{"formula": "MgScCu2", "sg": "P4/mmm", "xc": "hybrid DFT (HSE06)", "density of electronic states g(E) within roughly 0.2 eV on either side of the Fermi level [states/eV per atom]": 0.473, "average Fermi velocity [10⁵ m/s]": 6.207}
{"formula": "Mn2OsSi", "sg": "F-43m", "xc": "DFT-LDA", "remark": "not the ground state; doubtful", "density of electronic states g(E) within roughly 0.2 eV on either side of the Fermi level [states/eV per atom]": 0.419, "average Fermi velocity [10⁵ m/s]": 2.326, "spin polarisation near the Fermi level [%]": 85.65, "maximum local spin moment [μ_B]": 2.636}
{"formula": "NiAu2CuSn2", "sg": "Immm", "case": "at 8 GPa", "xc": "rev-vdW-DF2", "density of electronic states g(E) within roughly 0.2 eV on either side of the Fermi level [states/eV per atom]": 0.396}
{"formula": "tantalum(IV) fluoride", "sg": "I4/mmm", "xc": "rVV10", "density of electronic states g(E) within roughly 0.2 eV on either side of the Fermi level [states/eV per atom]": 0.594}
{"formula": "ZrNbSi", "sg": "Ima2", "xc": "DFT (PBEsol)", "density of electronic states g(E) within roughly 0.2 eV on either side of the Fermi level [states/eV per atom]": 0.598, "G_VRH [GPa]": 111.0, "Young's modulus (Voigt–Reuss–Hill average) [GPa]": 272.2, "polarization-averaged intraband plasma energy [eV]": 3.816, "ρ0λ averaged over transport directions [10⁻¹⁶ Ω m²]": 13.91, "polycrystalline Poisson's ratio ν (Hill average)": 0.226}
{"formula": "YPd2ZnGa2", "sg": "P-3m1", "xc": "DFT (r2SCAN)", "density of electronic states g(E) within roughly 0.2 eV on either side of the Fermi level [states/eV per atom]": 0.393, "polarization-averaged intraband plasma energy [eV]": 5.495, "intraband plasma energy for polarisation parallel to the basal plane [eV]": 5.996, "ωp ∥ c [eV]": 4.320, "ρ0λ averaged over transport directions [10⁻¹⁶ Ω m²]": 12.34, "ρλ perpendicular to the c-axis [10⁻¹⁶ Ω m²]": 10.57}
{"formula": "Ti2Pt2NiCuAl2", "sg": "P-4m2", "case": "uniaxial strain ∥ [001]: -2%", "xc": "DFT (r2SCAN)", "density of electronic states g(E) within roughly 0.2 eV on either side of the Fermi level [states/eV per atom]": 0.594, "strain energy per atom [meV/atom]": 0.767, "σ (uniaxial, tension positive) [GPa]": -0.873}
{"formula": "ScAlNAs", "sg": "R3m", "case": "on the lattice of GaAlNAs", "xc": "hybrid DFT (HSE06)", "density of electronic states g(E) within roughly 0.2 eV on either side of the Fermi level [states/eV per atom]": 0.024}
{"formula": "TaCoCu4", "sg": "F-43m", "case": "with the lattice vectors of TaIrCu4", "xc": "PBEsol+SOC", "density of electronic states g(E) within roughly 0.2 eV on either side of the Fermi level [states/eV per atom]": 0.420, "maximum local spin moment [μ_B]": 0.287, "maximum on-site orbital magnetic moment (absolute value) [μ_B]": 0.027}
{"formula": "molybdenum(IV) selenide", "sg": "Pnnm", "xc": "DFT (PBEsol)", "density of electronic states g(E) within roughly 0.2 eV on either side of the Fermi level [states/eV per atom]": 0.351, "polarization-averaged intraband plasma energy [eV]": 2.544, "ρ0λ averaged over transport directions [10⁻¹⁶ Ω m²]": 32.61}
{"formula": "RuCuAl2", "sg": "R3m", "xc": "DFT (r2SCAN)", "density of electronic states g(E) within roughly 0.2 eV on either side of the Fermi level [states/eV per atom]": 0.472, "polarization-averaged intraband plasma energy [eV]": 5.534, "intraband plasma energy for polarisation parallel to the basal plane [eV]": 4.996, "ωp ∥ c [eV]": 6.477, "ρ0λ averaged over transport directions [10⁻¹⁶ Ω m²]": 9.954, "ρλ perpendicular to the c-axis [10⁻¹⁶ Ω m²]": 10.99}
{"formula": "HgSbP", "sg": "Cm", "case": "uniaxial strain ∥ [010]: +0.8%", "xc": "DFT (r2SCAN)", "density of electronic states g(E) within roughly 0.2 eV on either side of the Fermi level [states/eV per atom]": 0.093}